DFT results

Within r2SCAN, magnesium tantalum sulfide (MgTa₂S₄) [Imm2, no. 44] (external pressure of 4 GPa) is found to have a bulk modulus of 117 GPa.

Ni₃Ti₃Ge₂Si [Imm2, no. 44] was studied in SevenNet-l3i5 (machine-learned potential), where its bulk modulus equals 175 GPa.

Within SevenNet-0 (machine-learned potential), LaCoNiGa₅ intermetallic [C2/m, no. 12] is found to have a bulk modulus of 88 GPa.

Within MACE-MPA-0 (machine-learned potential), Co₃Ag₂Cu₂ intermetallic [Cm, no. 8] is found to have a bulk modulus of 127 GPa.